At the HSE06 level, monoclinic GaMn3Cs3AsF9 (P2, no. 3) shows a theoretical bandgap of 3.19 eV.
At the r²SCAN+rVV10 level, monoclinic GaCO3F (P21/c, no. 14) shows a theoretical bandgap of 5.15 eV.
At the HSE06+D3 level, monoclinic GeSi2Te5 (P21/c, no. 14) shows a theoretical bandgap of 0.96 eV.
At the r²SCAN level, V5O6 (P3112) shows a theoretical bandgap of 0.38 eV.